NaIn2TiCl6 in R-3, #148; PET-OMat-S (machine-learned potential); bulk modulus 16 GPa
BaSrSe2O8 in P-3m1, on the lattice of BaSrS2O8; DFT (r2SCAN); bulk modulus 78 GPa
Hf2VGe2 in P4/mbm, #127; PET-OMat-S (machine-learned potential); bulk modulus 145 GPa
HfVF6 in Fm-3m, #225; DFT (r2SCAN); bulk modulus 87 GPa
Nb2Co3Mo in R-3m, #166; SevenNet-0 (machine-learned potential); bulk modulus 219 GPa
Co3AlCu3 in Imm2, #44; EAM (force field); bulk modulus 106 GPa
TaWV2C4 in C2/m, #12, at the lattice parameters of ZrWV2C4; DFT (r2SCAN); bulk modulus 269 GPa
FePdNi6 in P4/mmm, #123; DFT (PBEsol); bulk modulus 222 GPa
MgFeIrSn in F-43m, #216; MACE-MPA-0 (machine-learned potential) (remark: doubtful: the cell is unstable against strain in DFT); bulk modulus 129 GPa
Hf3Pd4Si4 in Immm, #71; MACE-MPA-0 (machine-learned potential); bulk modulus 174 GPa
ScMnGe in P4/nmm; DFT (PBEsol); bulk modulus 118 GPa
vanadium diarsenide (VAs2) in I4/mmm, #139; PET-OMat-S (machine-learned potential); bulk modulus 114 GPa
Hf2PtNiGe2 in R3m, #160; MACE-MPA-0 (machine-learned potential); bulk modulus 160 GPa
Na2Li4Ac2BiSb3 in Cm, #8; PET-MAD-S 1.6 (machine-learned potential); bulk modulus 34 GPa
Pt3Si in Pm-3m, #221; hybrid DFT (HSE06); bulk modulus 258 GPa
AlBAs2 in R3m, #160; DFT (r2SCAN); bulk modulus 94 GPa
InGa5P2Sb4 in P3m1, #156; MACE-MPA-0 (machine-learned potential); bulk modulus 53 GPa
In4NP3 in P3m1, #156; GFN1-xTB (tight binding); bulk modulus 65 GPa
Ga2B2N3P in R3m, #160; PET-OMAD-S (machine-learned potential); bulk modulus 195 GPa
C28H26Sn2 in P-1, #2; SevenNet-0+D3(BJ) (machine-learned potential); bulk modulus 10 GPa
WMo8 in I4/mmm; EAM (force field); bulk modulus 274 GPa
PtNi2In in I-4m2, #119; MACE-MPA-0 (machine-learned potential); bulk modulus 164 GPa
Mg2Y3Al in P-3m1, on the lattice of Mg2Y3In; DFT (r2SCAN); bulk modulus 45 GPa
KTaO2 in P63/mmc, #194; DFT (PBEsol); bulk modulus 160 GPa